Calculated properties

When Ba₂TaAs₃ (100) (No. 63) (d_slab = 12.8 Å) is calculated with HISS, the calculated band gap is 0.0 eV. When Mg₃Y₂Sc (No. 123) is calculated with LDA, the calculated band gap is 0.0 eV.